Calculated properties

## Cu in place of one Al atom in the top plane of the Al(111) surface
rev-vdW-DF2 results
height h of Cu above the top atoms of the bare surface: -0.31 angstrom
Cu displacement from the ideal lattice site: 0.31 angstrom
Cu–Al nearest-neighbour distance: 2.61 angstrom
Bader charge on Cu: -0.84 e
max. host atom displacement: 0.08 angstrom

## tetragonal MoSi2(110) surface (Mo/Si-terminated) containing one Cu-on-Si point defect at a depth of 4.5 Å
rev-vdW-DF2 results
remark: run without spin, though it may be magnetic
height h of Cu above the top atoms of the bare surface: -4.56 angstrom
Cu displacement from the ideal lattice site: 0.05 angstrom
Cu–Si nearest-neighbour distance: 2.51 angstrom
Cu–Mo nearest-neighbour distance: 2.68 angstrom
Bader charge on Cu: -0.19 e
max. host atom displacement: 0.11 angstrom

## Ru(10-10) with one Ru atom 0.7 Å below the surface replaced by Cu
rev-vdW-DF2 results
height h of Cu above the top atoms of the bare surface: -0.61 angstrom
Cu displacement from the ideal lattice site: 0.07 angstrom
Cu–Ru nearest-neighbour distance: 2.63 angstrom
Bader charge on Cu: 0.02 e
max. host atom displacement: 0.04 angstrom

## Cu_Nb defect 0.7 Å beneath the Si-terminated (10-12) surface of NbSi2
rev-vdW-DF2 results
height h of Cu above the top atoms of the bare surface: -1.00 angstrom
Cu displacement from the ideal lattice site: 0.25 angstrom
Cu–Si nearest-neighbour distance: 2.40 angstrom
Bader charge on Cu: -0.10 e
max. host atom displacement: 0.88 angstrom

## one Cu atom in Rh(110) (substitutional site, top surface layer)
rev-vdW-DF2 results
height h of Cu above the top atoms of the bare surface: 0.00 angstrom
Cu displacement from the ideal lattice site: 0.00 angstrom
Cu–Rh nearest-neighbour distance: 2.61 angstrom
Bader charge on Cu: 0.15 e
max. host atom displacement: 0.02 angstrom

## Cu incorporated at one Ru lattice site in the surface plane of RuAl(110) with mixed Al–Ru termination
rev-vdW-DF2 results
height h of Cu above the top atoms of the bare surface: -0.08 angstrom
Cu displacement from the ideal lattice site: 0.06 angstrom
Cu–Al nearest-neighbour distance: 2.58 angstrom
Cu–Ru nearest-neighbour distance: 2.91 angstrom
Bader charge on Cu: -0.66 e
max. host atom displacement: 0.05 angstrom